Calculated properties

Crystal	Case	Functional	Remark	Gibbs energy ΔG of the post-reactive complex relative to the reactants at infinite separation (25 °C) [kJ/mol]
Si-N bond breaking by OH⁻(aq) in SiCN modeled as a Si(OH)3-N(CH3)SiH3 cluster	3 further explicit waters, etchant at 1 mol/L, associative path	LC-ωPBE-D3(BJ)/SMD//B3LYP-D4	this method missed its lab check	-39.0
aqueous cleavage of the Si-Si bond of SiF-Si at a corner of a ten-atom cage cut from silicon and capped with H, as on a (111) face (a cluster model of silicon) by F⁻ with NH4⁺	3 further explicit waters, etchant at 1 mol/L, its parts already together, associative path	r2SCAN-D4/SMD//B3LYP-D4	this method missed its lab check	-56.6